Simulation summary

We ran PBEsol ΔSCF on r2SCAN geometries on the Ti_Hf–Nᵢ center in baddeleyite-type HfO₂ (charge +1, atom: Ti with 1 N at 2.01 Å and 7 O at 2.04 to 2.17 Å, part of the defect) (remark: such values missed their lab check, which had only other elements) and found that its ΔEB(Ti 2p) relative to Ti_Hf (q = 0) is -0.36 eV.
When a Ti atom (bonded to 5 N at 1.99 to 2.16 Å and 1 F at 2.25 Å; bonded to the added F; in the electrode's outer plane against the amorphous HfO2) at F on O's site (2.1 Å into the amorphous HfO2 from the electrode's outer plane) in a stack of a-HfO₂/a-SiO₂ between TiN(001) electrodes with 1.7 extra O atoms per nm² is calculated with LAK ΔSCF on r2SCAN geometries (remark: atoms' shifts narrowly missed their lab check; one small model of the interface; the stack has a lower, rebuilt form), the ΔBE (Ti 2p, same atom, with defect minus without) is -0.29 eV.
When Re_Ti in rutile TiO₂ (charge +3, atom: Ti with 6 O at 1.88 to 2.10 Å, 3.7 Å from the defect) is calculated with r2SCAN ΔSCF (remark: such values missed their lab check, which had only other elements), the ΔBE(Ti 2p) vs. defect-free bulk is -0.07 eV, the Ti 2p BE shift due to initial-state effects, relative to the perfect lattice is -0.11 eV and the final-state contribution to the Ti 2p core-level shift relative to the perfect crystal is 0.04 eV.
We ran PBEsol ΔSCF on r2SCAN geometries on Mg on Zr's site next to Ti on Zr's site in monoclinic ZrO2 (P21/c) (charge -2, atom: Ti with 7 O at 1.80 to 2.39 Å, part of the defect) (remark: such values missed their lab check, which had only other elements) and found that its ΔEB(Ti 2p) relative to Ti_Zr (q = 0) is -0.52 eV.
We ran r2SCAN ΔSCF on the Ge_Al–Ti_Al center in AlN (charge -2, atom: Ti with 4 N at 1.89 to 2.33 Å and 1 Ge at 2.40 Å, part of the defect) (remark: such values missed their lab check, which had only other elements) and found that its ΔEB(Ti 2p) relative to Ti_Al (q = +1) is -4.56 eV, its initial-state contribution to the Ti 2p core-level shift relative to substitutional Ti on the Al site in charge state +1 is -3.95 eV and its final-state component of the Ti 2p CLS (vs. Ti_Al with q = +1) is -0.61 eV.
We ran PBEsol ΔSCF on r2SCAN geometries on a Ti atom (bonded to 5 N at 1.93 to 2.13 Å; 2.2 Å from the defect's centre; in the electrode's outer plane) at an O vacancy (1.9 Å into the amorphous Ta2O5 from the electrode's outer plane) in a stack of metal-insulator-metal stack (amorphous Ta₂O₅, TiN(001) electrodes, O excess of 5.2 atoms/nm²) (remark: atoms' shifts narrowly missed their lab check; one small model of the interface; a lower structure may be missing) and found that its ΔBE (Ti 2p, same atom, with defect minus without) is -0.34 eV, its Ti 2p initial-state shift referenced to the same atom without the defect is 0.02 eV and its final-state (screening) contribution to the Ti 2p binding energy shift relative to the same atom in the defect-free structure is -0.36 eV.
We ran r2SCAN ΔSCF on the Ti_Si–Hᵢ center in 4H-SiC (4H polytype, charge +1, on the Si site with 4 C at 1.88 to 1.89 Å, atom: Ti with 1 H at 1.88 Å, 4 C at 1.96 to 2.15 Å and 3 Si at 2.56 to 2.57 Å, part of the defect) (remark: such values missed their lab check, which had only other elements) and found that its ΔEB(Ti 2p) relative to Ti_Si (q = 0) is 0.27 eV, its initial-state contribution to the Ti 2p core-level shift relative to substitutional Ti on the Si site in charge state 0 is 0.31 eV and its final-state component of the Ti 2p CLS (vs. Ti_Si with q = 0) is -0.04 eV.
We ran LAK ΔSCF on r2SCAN geometries on a Ti atom (bonded to 5 N at 2.00 to 2.17 Å; 2.2 Å from the defect's centre; 4.5 Å into the electrode from the electrode's outer plane) at an N vacancy (4.4 Å into the electrode from the electrode's outer plane) in a stack of TiN(001)/monoclinic HfO₂(010)/TiN(001) capacitor with excess oxygen (7.5 atoms/nm²) (remark: atoms' shifts narrowly missed their lab check; one small model of the interface) and found that its ΔBE (Ti 2p, same atom, with defect minus without) is -0.18 eV.
When a Ti atom (bonded to 2 C at 2.02 Å, 1 F at 2.14 Å and 2 Al at 2.77 to 2.88 Å; bonded to the added F; 2.1 Å into the electrode from the electrode's other outer plane) at interstitial F (4.1 Å into the electrode from the electrode's outer plane) in a stack of Ti₃AlC(001)/monoclinic HfO₂(001)/Ti₃AlC(001) is calculated with LAK ΔSCF on r2SCAN geometries (remark: atoms' shifts narrowly missed their lab check; one small model of the interface; the stack's own moments are left out), the ΔBE (Ti 2p, same atom, with defect minus without) is 0.24 eV.
When Cd_Ti in tetragonal SrTiO₃ (charge -2, atom: Ti with 6 O at 1.80 to 2.01 Å, 3.9 Å from the defect) is calculated with HSE06 ΔSCF on r2SCAN geometries (remark: such values missed their lab check, which had only other elements), the ΔBE(Ti 2p) vs. defect-free bulk is -0.28 eV.
When a Ti atom (bonded to 3 N at 2.08 to 2.09 Å and 2 O at 2.17 to 2.28 Å; 3.3 Å from the defect's centre; in the electrode's outer plane that the polarization points towards) at H on O's site (1.9 Å into the orthorhombic Hf0.5Zr0.5O2 from the electrode's outer plane that the polarization points towards) in a stack of TiN(111)/o-Hf₀.₅Zr₀.₅O₂/TiN(111) capacitor with 5.6 excess O atoms/nm² is calculated with PBEsol ΔSCF on r2SCAN geometries (remark: atoms' shifts narrowly missed their lab check; one small model of the interface; the oxide has a head-to-head domain wall), the ΔBE (Ti 2p, same atom, with defect minus without) is -0.20 eV, the Ti 2p initial-state shift referenced to the same atom without the defect is -0.29 eV and the final-state (screening) contribution to the Ti 2p binding energy shift relative to the same atom in the defect-free structure is 0.09 eV.